Relaxed structures from a DFT study of Sn on Zn's site at the threading mixed (a+c) dislocation in ZnO (P63mc)

They can include metastable forms and reference structures, such as a clean host or a free molecule. Learned potentials proposed many of the starting structures, and made any amorphous part.

The defect in the dipole's cell (O336SnZn335, charge +1, net moment 1 μB), relaxed in r2SCAN:
672
Lattice="19.4025 -19.5811 2.2742 19.1206 19.5811 -3.3933 0 0 10.4225" pbc="T T T"
O 21.901 9.301 -1.967
O 17.111 12.096 -2.013
O 23.556 12.131 -1.998
O 15.628 14.972 -1.957
O 20.353 12.104 -1.936
Zn 28.355 7.507 -1.766
O 18.908 14.911 -1.828
O 22.139 14.931 -1.828
Zn 13.824 10.259 -1.658
Zn 26.728 10.265 -1.618
O 17.662 17.722 -1.608
O 20.872 17.72 -1.613
Zn 15.483 13.05 -1.455
Zn 25.154 7.498 -1.424
Zn 17.03 10.198 -1.428
Zn 23.516 10.268 -1.394
Zn 25.183 13.069 -1.414
Zn 26.883 4.762 -1.35
Zn 18.695 7.412 -1.315
Zn 21.95 7.461 -1.282
Zn 20.283 10.227 -1.334
Zn 18.725 13.011 -1.303
Zn 21.964 13.045 -1.291
Zn 17.286 15.819 -1.181
Zn 20.514 4.666 -1.104
Zn 23.731 4.696 -1.138
Zn 20.529 15.828 -1.132
Zn 35.748 0.894 -0.97
Zn 28.898 2.136 -0.991
Zn 32.544 1.272 -0.904
Zn 25.738 1.951 -0.884
Zn 19.282 18.621 -0.893
Zn 19.357 1.903 -0.823
Zn 22.552 1.911 -0.823
O 32.958 4.833 -0.671
Zn 21.319 -0.886 -0.481
Zn 24.497 -0.866 -0.491
Zn 27.633 -0.76 -0.501
O 8.451 1.943 -0.527
O 11.654 1.885 -0.544
Zn 34.61 3.763 -0.425
O 7.217 4.705 -0.294
Zn 13.011 0.557 -0.229
O 31.682 -4.403 -0.136
Zn 26.548 -3.639 -0.132
O 10.551 4.621 -0.133
O 9.027 7.472 -0.083
Zn 3.646 0.919 0.021
Zn 6.846 0.934 0.001
Zn 10.028 0.878 -0.013
O 29.84 4.81 0.034
Zn 17.033 -3.745 0.142
Sn 29.988 -3.325 0.135
O 10.694 10.307 0.07
Zn 28.396 -6.453 0.2
Zn 5.582 3.733 0.238
O 12.306 7.376 0.167
O 28.249 7.556 0.2
Zn 8.832 3.711 0.299
O 13.959 4.397 0.345
O 13.871 10.286 0.336
Zn 31.589 4.202 0.42
Zn 7.36 6.534 0.434
O 26.655 10.309 0.35
Zn 31.633 -6.406 0.497
Zn 12.126 3.566 0.507
O 15.473 7.35 0.481
O 25.117 7.491 0.544
O 15.509 13.105 0.534
O 12.345 -4.725 0.63
O 26.855 4.711 0.618
Zn 10.594 6.458 0.602
Zn 29.923 6.686 0.627
O 17.057 10.225 0.56
O 20.28 10.245 0.645
O 23.48 10.29 0.579
O 25.118 13.126 0.56
Zn 15.582 -6.575 0.682
O 33.865 -1.741 0.681
O 18.72 7.401 0.671
O 21.948 7.448 0.694
O 18.722 13.057 0.679
O 21.931 13.088 0.686
O 10.743 -7.485 0.795
O 17.253 4.543 0.771
O 23.746 4.649 0.836
Zn 12.234 9.26 0.801
Zn 28.327 9.411 0.815
O 17.271 15.886 0.807
O 20.494 15.888 0.85
Zn 33.456 -3.64 0.945
O 30.742 -1.492 0.927
O 20.536 4.62 0.88
Zn 13.827 6.313 0.934
Zn 14.048 -3.925 1.035
O 35.731 0.992 1.014
O 29.032 1.96 0.988
Zn 13.825 12.16 0.974
O 32.471 1.196 1.086
O 25.818 1.859 1.1
Zn 26.769 6.611 1.091
Zn 15.41 9.246 1.072
Zn 25.12 9.363 1.126
O 19.226 18.689 1.085
O 7.59 -7.46 1.178
Zn 12.423 -6.585 1.215
O 9.296 -4.683 1.2
O 16.172 1.714 1.175
O 19.386 1.828 1.163
O 22.599 1.849 1.16
Zn 28.487 3.856 1.179
Zn 18.662 9.291 1.247
Zn 17.082 12.09 1.209
Zn 23.564 12.139 1.241
Zn 15.583 3.619 1.35
Zn 17.08 6.463 1.25
Zn 23.577 6.546 1.325
Zn 21.909 9.329 1.269
Zn 20.34 12.103 1.296
Zn 15.602 14.93 1.272
Zn 10.818 -9.332 1.398
Zn 35.514 -0.932 1.419
Zn 20.347 6.523 1.373
Zn 18.887 14.886 1.398
Zn 22.123 14.912 1.406
O 6.199 -4.629 1.459
O 11.329 -1.946 1.505
O 14.926 -1.378 1.543
O 21.356 -0.958 1.501
O 24.571 -0.943 1.487
O 27.777 -0.907 1.474
Zn 25.362 3.752 1.49
O 34.498 3.823 1.53
O 8.163 -1.818 1.644
O 18.129 -1.021 1.554
Zn 32.438 -0.746 1.584
Zn 18.901 3.723 1.552
Zn 22.159 3.74 1.585
Zn 17.636 17.665 1.618
Zn 20.847 17.682 1.617
Zn 9.25 -6.566 1.695
O 4.96 -1.827 1.739
O 12.969 0.587 1.726
Zn 10.946 -3.835 1.754
O 23.361 -3.741 1.793
O 26.619 -3.73 1.847
Zn 27.474 1.046 1.822
Zn 34.182 1.906 1.813
O 20.144 -3.753 1.862
Zn 17.826 0.905 1.921
Zn 21.001 0.95 1.901
Zn 24.219 0.969 1.879
Zn 30.783 1.859 1.886
O 20.13 -14.89 2.036
O 23.349 -14.883 1.954
O 21.91 -6.54 2.04
O 25.151 -6.525 2.032
O 3.664 0.965 2.002
O 6.872 0.988 1.979
O 10.046 0.956 1.959
O 21.898 -12.113 2.114
O 25.143 -12.099 2.083
O 23.57 -9.321 2.107
O 16.972 -3.88 2.103
O 29.877 -3.758 2.129
Zn 7.822 -3.707 2.077
Zn 14.853 0.63 2.095
O 20.344 -9.339 2.211
O 26.828 -9.31 2.151
O 18.702 -6.584 2.226
O 28.406 -6.509 2.176
Zn 4.63 -3.715 2.22
Zn 22.967 -1.842 2.222
Zn 26.169 -1.818 2.229
O 5.602 3.784 2.222
Zn 19.842 -18.693 2.343
O 16.981 -14.829 2.254
O 18.694 -12.091 2.289
Zn 19.77 -1.854 2.273
Zn 13.049 -1.456 2.328
Zn 9.825 -0.97 2.332
O 8.873 3.783 2.288
O 31.384 3.76 2.251
Zn 16.587 -1.97 2.364
Zn 29.333 -1.717 2.353
Zn 6.585 -0.916 2.417
O 7.38 6.579 2.416
Zn 21.764 -15.879 2.543
O 17.127 -9.316 2.484
O 31.682 -6.361 2.487
Zn 21.767 -4.641 2.533
Zn 24.969 -4.623 2.525
Zn 3.364 -0.933 2.47
O 12.208 3.674 2.51
O 15.511 -12.047 2.624
O 15.494 -6.54 2.646
Zn 33.106 4.667 2.621
O 10.634 6.501 2.589
O 29.855 6.562 2.592
Zn 18.585 -15.904 2.672
Zn 23.532 -13.06 2.678
Zn 25.193 -10.246 2.742
Zn 23.533 -7.443 2.689
Zn 26.754 -7.438 2.748
Zn 18.635 -4.686 2.706
Zn 28.176 -4.629 2.704
Zn 11.73 1.739 2.675
Zn 2.066 1.855 2.73
Zn 5.276 1.885 2.696
Zn 8.488 1.874 2.705
Zn 20.325 -13.077 2.777
Zn 21.981 -10.267 2.777
Zn 28.434 -10.242 2.846
Zn 20.352 -7.469 2.797
O 12.274 9.274 2.797
O 28.26 9.339 2.781
O 13.923 -9.298 2.905
Zn 30.022 -7.386 2.949
O 13.85 -3.661 2.888
O 33.411 -3.591 2.924
Zn 7.232 4.672 2.931
O 13.881 6.317 2.937
Zn 17.162 -13.036 3.033
Zn 18.785 -10.253 2.966
O 13.866 12.175 2.972
O 12.316 -12.038 3.12
Zn 17.172 -7.454 3.089
Zn 31.66 -4.496 3.137
O 28.381 3.71 3.147
Zn 10.531 4.574 3.079
O 26.706 6.526 3.06
Zn 9.001 7.459 3.136
O 15.448 9.235 3.067
O 25.083 9.32 3.095
O 12.333 -6.498 3.183
Zn 15.506 -4.65 3.193
O 17.115 6.425 3.239
O 18.679 9.274 3.23
O 21.9 9.301 3.245
O 17.106 12.102 3.199
O 23.555 12.131 3.213
Zn 15.608 -10.214 3.317
Zn 30.033 4.765 3.308
O 23.543 6.485 3.299
Zn 10.65 10.299 3.285
O 20.35 12.105 3.276
O 15.613 14.989 3.266
O 10.731 -9.271 3.366
O 35.441 -0.861 3.397
O 15.648 3.541 3.356
O 20.346 6.477 3.352
Zn 12.241 7.359 3.377
O 18.899 14.917 3.385
O 22.135 14.932 3.384
Zn 14.025 -12.919 3.485
O 32.347 -0.65 3.531
O 18.912 3.655 3.542
O 25.299 3.661 3.463
Zn 13.842 4.392 3.526
Zn 28.353 7.515 3.451
Zn 14.007 -7.452 3.551
O 22.131 3.665 3.565
Zn 13.823 10.259 3.556
Zn 26.726 10.267 3.594
O 17.65 17.726 3.602
O 20.867 17.72 3.599
O 9.162 -6.494 3.663
O 10.805 -3.699 3.718
Zn 15.415 7.339 3.694
Zn 12.41 -10.188 3.77
O 27.367 0.924 3.798
O 30.61 1.354 3.768
O 34.199 2.061 3.788
Zn 25.155 7.495 3.786
Zn 17.028 10.202 3.783
Zn 23.516 10.267 3.817
Zn 15.474 13.06 3.754
Zn 25.181 13.07 3.798
Zn 12.514 -4.663 3.881
Zn 33.808 -1.851 3.9
O 17.787 0.831 3.898
O 20.957 0.869 3.88
O 24.151 0.873 3.858
Zn 26.889 4.753 3.856
Zn 18.696 7.413 3.897
Zn 21.952 7.46 3.929
Zn 20.282 10.228 3.877
Zn 18.722 13.015 3.907
Zn 21.963 13.045 3.92
Zn 10.84 -7.433 4.042
O 7.731 -3.626 4.049
Zn 17.213 4.597 3.981
Zn 17.271 15.823 4.035
O 14.774 0.577 4.055
Zn 20.516 4.665 4.107
Zn 23.736 4.69 4.072
Zn 20.524 15.828 4.079
O 4.569 -3.649 4.196
O 22.921 -1.919 4.2
O 26.124 -1.912 4.204
Zn 35.747 0.9 4.243
Zn 28.88 2.116 4.224
O 19.844 -18.636 4.325
O 16.59 -2.099 4.341
O 19.72 -1.932 4.251
O 29.295 -1.867 4.262
O 12.962 -1.321 4.291
O 9.732 -0.877 4.319
Zn 32.556 1.221 4.287
Zn 25.742 1.934 4.329
Zn 19.275 18.622 4.316
Zn 7.628 -7.439 4.425
Zn 9.327 -4.709 4.448
O 3.303 -0.867 4.449
O 6.509 -0.84 4.398
Zn 16.153 1.85 4.385
Zn 19.357 1.902 4.388
Zn 22.554 1.907 4.389
O 21.763 -15.83 4.523
O 21.715 -4.689 4.508
O 24.967 -4.66 4.508
Zn 30.637 -0.505 4.536
O 18.553 -15.842 4.648
O 32.909 4.764 4.56
O 23.53 -13.02 4.656
O 25.2 -10.218 4.722
O 23.516 -7.449 4.665
O 26.788 -7.417 4.733
O 18.54 -4.753 4.673
Zn 6.194 -4.645 4.7
O 28.271 -4.607 4.682
Zn 11.247 -2.069 4.746
Zn 21.321 -0.887 4.729
Zn 24.51 -0.881 4.715
Zn 27.644 -0.798 4.726
O 2.016 1.913 4.707
O 5.231 1.942 4.675
O 8.45 1.943 4.684
O 11.653 1.886 4.667
O 20.294 -13.041 4.751
O 21.953 -10.249 4.751
O 28.463 -10.216 4.834
O 20.291 -7.487 4.767
Zn 14.892 -1.301 4.772
Zn 18.106 -0.911 4.777
Zn 34.589 3.724 4.795
O 18.722 -10.255 4.935
O 30.073 -7.368 4.947
Zn 8.125 -1.869 4.875
O 7.215 4.707 4.918
O 17.086 -13.022 5
Zn 23.327 -3.682 5.026
Zn 4.931 -1.863 4.971
Zn 13.01 0.558 4.981
Zn 18.268 -17.742 5.094
O 17.073 -7.502 5.056
O 15.346 -4.762 5.147
O 31.699 -4.433 5.136
Zn 20.137 -3.677 5.096
Zn 26.561 -3.654 5.094
O 10.55 4.622 5.078
O 9.026 7.475 5.129
Zn 23.387 -14.915 5.188
Zn 3.646 0.92 5.232
Zn 6.845 0.935 5.212
Zn 10.027 0.879 5.198
Zn 20.19 -14.933 5.276
Zn 25.149 -12.104 5.315
O 15.51 -10.264 5.282
Zn 23.573 -9.302 5.342
Zn 21.908 -6.494 5.276
Zn 25.126 -6.487 5.256
Zn 29.877 -3.61 5.268
O 29.883 4.783 5.264
O 10.692 10.311 5.281
O 13.894 -13.042 5.445
Zn 21.93 -12.122 5.352
Zn 26.809 -9.294 5.386
Zn 28.371 -6.462 5.415
Zn 17.031 -3.743 5.354
Zn 5.581 3.734 5.449
O 12.306 7.377 5.379
O 28.267 7.543 5.416
Zn 17.057 -14.914 5.497
Zn 18.751 -12.118 5.534
Zn 20.374 -9.322 5.454
O 13.897 -7.508 5.515
Zn 18.734 -6.534 5.472
Zn 8.831 3.712 5.51
O 13.958 4.397 5.556
Zn 7.359 6.536 5.645
O 13.871 10.288 5.551
O 26.66 10.304 5.562
O 12.321 -10.253 5.734
Zn 17.186 -9.335 5.731
Zn 31.629 -6.385 5.698
Zn 12.125 3.567 5.718
Zn 31.583 4.002 5.669
O 15.473 7.35 5.692
O 15.511 13.102 5.742
O 12.349 -4.719 5.843
O 26.856 4.719 5.822
Zn 10.593 6.459 5.813
Zn 29.943 6.658 5.844
O 25.118 7.494 5.754
O 17.058 10.224 5.77
O 23.482 10.29 5.79
O 25.12 13.123 5.771
Zn 15.586 -12.116 5.881
Zn 15.579 -6.569 5.892
O 33.821 -1.721 5.892
O 18.72 7.401 5.882
O 21.949 7.449 5.904
O 20.28 10.244 5.856
O 18.724 13.055 5.89
O 21.932 13.088 5.897
O 10.744 -7.482 6.006
O 17.251 4.542 5.982
O 23.744 4.652 6.046
Zn 12.233 9.262 6.011
Zn 28.332 9.402 6.025
O 17.272 15.884 6.023
Zn 33.371 -3.645 6.096
O 20.534 4.621 6.091
Zn 13.826 6.314 6.144
O 20.495 15.887 6.061
Zn 14.009 -9.341 6.152
Zn 14.049 -3.908 6.25
O 35.748 1.001 6.228
O 32.574 1.348 6.249
O 28.974 1.99 6.186
Zn 13.823 12.166 6.18
O 25.793 1.868 6.309
Zn 26.772 6.615 6.3
Zn 15.41 9.247 6.282
Zn 25.121 9.364 6.337
O 19.233 18.689 6.294
Zn 12.427 -12.088 6.361
O 7.589 -7.459 6.39
Zn 12.424 -6.58 6.426
O 9.295 -4.683 6.411
O 16.17 1.713 6.386
O 19.381 1.827 6.374
O 22.588 1.85 6.371
Zn 28.487 3.868 6.394
Zn 17.083 12.091 6.418
O 30.614 -0.527 6.47
Zn 17.079 6.462 6.461
Zn 23.578 6.549 6.535
Zn 18.662 9.291 6.458
Zn 21.91 9.33 6.48
Zn 20.341 12.103 6.507
Zn 23.565 12.138 6.452
Zn 15.588 14.934 6.46
Zn 10.819 -9.329 6.611
Zn 35.501 -0.926 6.622
Zn 15.582 3.618 6.561
Zn 20.347 6.523 6.583
Zn 18.886 14.884 6.607
Zn 22.123 14.912 6.617
O 6.197 -4.628 6.671
O 11.327 -1.945 6.716
O 21.344 -0.96 6.712
O 24.545 -0.946 6.695
O 27.674 -0.885 6.68
Zn 25.362 3.76 6.7
O 34.523 3.865 6.75
O 14.92 -1.386 6.752
O 18.123 -1.024 6.766
Zn 32.508 -0.633 6.813
Zn 18.9 3.723 6.763
Zn 22.158 3.741 6.795
Zn 17.645 17.663 6.828
Zn 20.85 17.681 6.827
Zn 9.25 -6.565 6.907
O 8.162 -1.817 6.855
O 12.969 0.587 6.937
Zn 10.945 -3.833 6.965
O 23.361 -3.745 7.011
O 4.958 -1.827 6.951
Zn 27.45 1.051 7.031
Zn 30.715 1.556 7.032
O 18.217 -17.672 7.071
O 20.141 -3.758 7.075
O 26.63 -3.724 7.091
Zn 17.824 0.903 7.133
Zn 20.995 0.949 7.113
Zn 24.207 0.966 7.086
Zn 34.233 1.955 7.061
O 20.123 -14.892 7.248
O 23.347 -14.881 7.166
O 25.152 -6.527 7.238
O 3.666 0.965 7.213
O 6.873 0.989 7.191
O 10.046 0.957 7.17
O 21.894 -12.115 7.325
O 25.144 -12.094 7.296
O 23.569 -9.322 7.319
O 21.908 -6.545 7.251
O 16.971 -3.884 7.315
Zn 7.821 -3.707 7.288
O 29.959 -3.64 7.284
Zn 29.347 -1.722 7.282
Zn 14.853 0.627 7.306
O 20.339 -9.345 7.423
O 26.834 -9.293 7.372
O 18.698 -6.591 7.438
O 28.422 -6.455 7.411
Zn 4.628 -3.715 7.431
Zn 22.951 -1.847 7.433
O 5.604 3.784 7.433
O 16.953 -14.848 7.462
O 18.681 -12.101 7.5
Zn 19.762 -1.858 7.485
Zn 26.137 -1.822 7.456
Zn 13.044 -1.451 7.54
Zn 9.823 -0.969 7.544
O 31.383 3.674 7.518
O 8.873 3.784 7.499
Zn 19.843 -18.693 7.554
Zn 16.581 -1.974 7.577
Zn 6.583 -0.916 7.628
O 7.381 6.582 7.627
O 17.117 -9.33 7.697
O 31.684 -6.363 7.7
Zn 21.765 -4.646 7.743
Zn 24.978 -4.629 7.726
Zn 3.36 -0.933 7.68
O 12.207 3.675 7.721
Zn 21.76 -15.877 7.754
O 15.486 -12.077 7.843
Zn 28.279 -4.541 7.841
Zn 33.066 4.662 7.805
O 10.633 6.504 7.8
O 29.857 6.548 7.81
Zn 18.575 -15.903 7.882
Zn 23.531 -13.058 7.889
Zn 23.535 -7.444 7.898
O 15.492 -6.546 7.856
Zn 18.633 -4.693 7.917
Zn 11.73 1.74 7.887
Zn 2.071 1.856 7.942
Zn 5.277 1.886 7.908
Zn 8.488 1.876 7.916
Zn 20.32 -13.078 7.988
Zn 21.98 -10.268 7.987
Zn 25.197 -10.237 7.952
Zn 20.35 -7.474 8.008
Zn 26.769 -7.409 7.95
O 12.274 9.277 8.007
O 28.261 9.334 7.991
Zn 28.435 -10.24 8.057
O 13.921 -9.304 8.117
Zn 30.029 -7.381 8.149
O 13.851 -3.665 8.107
O 33.411 -3.587 8.108
Zn 7.233 4.675 8.143
O 13.88 6.317 8.148
Zn 17.148 -13.053 8.242
Zn 18.78 -10.262 8.176
Zn 31.631 -4.451 8.175
O 13.867 12.182 8.183
O 12.315 -12.045 8.325
Zn 17.167 -7.466 8.299
Zn 10.531 4.576 8.29
O 26.701 6.53 8.269
Zn 9.001 7.465 8.348
O 15.448 9.235 8.278
O 25.083 9.322 8.306
O 12.334 -6.502 8.394
Zn 15.505 -4.658 8.403
O 28.362 3.713 8.365
O 18.681 9.272 8.441
Zn 15.597 -10.238 8.527
Zn 30.039 4.728 8.484
O 17.115 6.425 8.45
O 23.541 6.489 8.509
Zn 10.651 10.3 8.498
O 10.735 -9.275 8.578
O 35.46 -0.861 8.598
O 15.647 3.541 8.567
O 20.345 6.477 8.563
Zn 12.241 7.36 8.588
Zn 13.995 -12.981 8.692
O 25.293 3.672 8.674
Zn 13.842 4.393 8.737
Zn 14.006 -7.458 8.763
O 32.44 -0.601 8.768
O 18.911 3.655 8.753
O 22.129 3.667 8.776
O 9.163 -6.496 8.874
O 10.805 -3.699 8.928
Zn 15.414 7.338 8.905
Zn 12.411 -10.201 8.982
O 27.371 0.957 9.021
O 30.611 1.339 9.013
O 34.202 2.083 9.044
Zn 12.512 -4.667 9.091
Zn 33.836 -1.871 9.109
O 17.788 0.831 9.11
O 20.958 0.87 9.093
O 24.152 0.882 9.07
Zn 17.212 4.596 9.192
Zn 10.841 -7.437 9.253
O 7.732 -3.627 9.26
O 29.213 -1.827 9.278
O 14.776 0.574 9.265
O 4.57 -3.65 9.408
O 22.921 -1.918 9.414
O 26.12 -1.893 9.439
O 19.852 -18.636 9.535
O 19.721 -1.932 9.463
O 12.962 -1.321 9.503
O 9.733 -0.877 9.53
Zn 7.631 -7.443 9.636
O 16.59 -2.1 9.554
O 6.51 -0.841 9.609
Zn 30.646 -0.521 9.581
Zn 16.153 1.849 9.596
O 21.769 -15.829 9.733
Zn 9.328 -4.71 9.66
O 21.721 -4.688 9.719
O 24.982 -4.661 9.713
O 3.306 -0.867 9.659
O 18.562 -15.836 9.857
O 23.535 -13.016 9.867
O 25.208 -10.206 9.932
O 23.524 -7.445 9.876
O 26.809 -7.382 9.94
O 18.543 -4.752 9.884
Zn 6.195 -4.647 9.911
O 28.401 -4.509 9.921
O 2.016 1.912 9.919
O 5.231 1.941 9.886
O 20.3 -13.037 9.962
O 21.958 -10.246 9.961
O 28.464 -10.209 10.046
O 20.295 -7.484 9.977
Zn 11.247 -2.07 9.958
Zn 14.891 -1.303 9.986
Zn 18.106 -0.912 9.989
O 18.728 -10.248 10.144
Zn 8.126 -1.87 10.086
O 17.097 -13.004 10.207
O 30.084 -7.362 10.152
Zn 23.333 -3.683 10.233
Zn 4.933 -1.864 10.182
Zn 18.283 -17.736 10.307
O 17.076 -7.502 10.266
Zn 20.141 -3.678 10.307
Zn 23.391 -14.912 10.399
O 15.351 -4.768 10.358
Zn 20.198 -14.929 10.487
Zn 25.153 -12.095 10.525
O 15.512 -10.26 10.491
Zn 21.912 -6.493 10.487
Zn 25.129 -6.485 10.476
Zn 21.935 -12.118 10.564
Zn 23.576 -9.298 10.553
Zn 26.815 -9.274 10.59
Zn 17.079 -14.891 10.712
O 13.891 -13.036 10.654
Zn 18.76 -12.11 10.745
Zn 20.379 -9.318 10.665
O 13.898 -7.51 10.727
Zn 18.736 -6.534 10.682
O 12.32 -10.258 10.948
Zn 17.188 -9.335 10.94
Zn 15.583 -12.118 11.081
Zn 14.009 -9.345 11.362
Zn 12.424 -12.095 11.575
O 18.216 -17.67 12.284
